Simulation summary

Q: What does r2SCAN meta-GGA give for Mn2Ga6P (P21212)?
A: The computed band gap is 0.00 eV.

Task: estimate the r²SCAN+U result for CrMo2BO6 (Pnma).
Answer: computed band gap 2.37 eV

Task: estimate the r2SCAN meta-GGA result for indium aluminum oxide (In2AlO4) (P-3m1).
Answer: computed band gap 0.00 eV

Task: estimate the HSE06 hybrid DFT result for CaYPTe (R3m).
Answer: computed band gap 1.02 eV

Experiment gives YScO3 (amorphous) a band gap of 6.0 eV (film).
Q: What does HSE06 hybrid DFT give for yttrium scandium oxide (YScO3) (P6_3cm)?
A: The computed band gap is 4.87 eV.

Q: What does HSE06 hybrid DFT give for aluminum vanadium oxide (Al2VO4) (Pmmn)?
A: The computed band gap is 1.78 eV.

Q: What does r2SCAN meta-GGA give for Ba3V4Ag3 (C2/m)?
A: The computed band gap is 0.00 eV.

Q: What does HSE06 hybrid DFT give for KGaSiO4 (P31c)?
A: The computed band gap is 5.85 eV.

Q: What does r2SCAN meta-GGA give for MgTi2Au (P42/mmc)?
A: The computed band gap is 0.00 eV.

Q: What does HSE06 hybrid DFT give for magnesium bismuth antimonide (Mg6Bi3Sb) (R-3)?
A: The computed band gap is 0.93 eV.

Task: estimate the r²SCAN+U result for Y2NiSiO6 (Cmc2_1).
Answer: computed band gap 2.43 eV

Q: What does an optimally tuned hybrid with spin-orbit coupling give for lithium copper titanium oxide (LiCu3Ti2O6) (C2/m)?
A: The computed band gap is 2.62 eV.

Q: What does HSE06 hybrid DFT give for strontium lanthanum molybdenum oxide (SrLa2MoO7) (P2_1/c)?
A: The computed band gap is 3.90 eV.

Q: What does r2SCAN meta-GGA give for SrI2 (Pbca)?
A: The computed band gap is 4.55 eV.

Task: estimate the HSE06 hybrid DFT result for Cd4Zn11Co2SnS18 (P3m1).
Answer: computed band gap 1.84 eV

Task: estimate the HSE06 hybrid DFT result for corundum-type Mg4Ta2O9.
Answer: computed band gap 5.98 eV